formula, system, theory, remark, result
freestanding (100)-oriented tetragonal HfO₂ (P42/nmc) thin film with a thickness of 8 cation layers, "indexed on a 3.6 × 3.6 × 5.2 Å cell, bare", one-shot HSE06 on r2SCAN+rVV10 orbitals and geometries, "not checked against measurements; the film left that phase as it relaxed, and what it became depends on the search; the k-mesh can miss a band edge", E_vac − E_VBM averaged over both surfaces 6.71 eV; electron affinity E_vac − E_C (avg. of both sides) 1.26 eV; computed band gap E_g (counting any surface states) 5.5 eV
a-Al₂O₃ between two W(110) contacts (6.2 extra O/nm²), model's 4 W atoms bonded to nine W and one O in the electrode in a stack, PBEsol on r2SCAN geometries, "atoms' shifts narrowly missed their lab check; one small model of the interface; the stack has a lower, rebuilt form", mean initial-state W 4f CLS relative to the average BE in the electrode interior -0.01 eV; minimum initial-state W 4f binding energy minus the mean value inside the electrode -0.13 eV; highest tungsten 4f core-level binding-energy shift (initial state) from the average over the interior of the electrode 0.14 eV
one Li atom on substrate-free monolayer 1H-MoSe₂ with an isolated O_Se point defect in the top Se sublayer, -, r2SCAN+rVV10, this method missed its lab check, "binding energy at the most stable site, relative to the free atom (positive = bound) 2.17 eV; relative energy of the permeation transition state (reference: isolated atom) 1.58 eV; ΔE at the most stable site vs. bulk Li -0.55 eV; energy change on moving one Li atom from the bulk to the transition state for crossing the sheet 3.20 eV; energy at the most stable site relative to an adatom on the pristine sheet -0.58 eV; saddle-point energy for permeation through the sheet, relative to an adatom on the pristine sheet 3.18 eV"
a-SiO₂ slab with 4.1 surface OH per nm², "bis(ethylcyclopentadienyl)ruthenium adsorbed on a full inhibitor layer of dichlorodimethylsilane (bound by SiMe2Cl2 + H* → SiC2H6Cl* + HCl; 2.8 per nm²), 1.45 nm² cell", rev-vdW-DF2//r2SCAN+rVV10, not checked against measurements; one patch of a glass that a learned potential made; the slab has a lower form, ΔE_ads for the molecularly adsorbed state (negative = stable) -0.56 eV